First-principles data

Within r²SCAN, Pb4HgSe4Te (space group No. 107) (remark: doubtful) is found to have a density of states within about 0.4 eV of the Fermi level of 0.128 states/eV per atom. Within r²SCAN, Ti5Se2S2 (space group No. 12) is found to have a density of states within about 0.4 eV of the Fermi level of 0.714 states/eV per atom and an energy of mixing from Ti5Se4 and Ti5S4 in the I4/m structure of -4.936 meV/atom.